{"formula": "near-interface Ga_Si in the SiO2/Si3N4 system", "case": "z = 1.1 Å into a-SiO2 (z = 0 at interface 2), bonding neighbors: 1 N, 3 O", "xc": "TASK", "remark": "one site in one model; shallow levels aren't counted", "stable charge state across the a-Si3N4 band gap [e]": -1}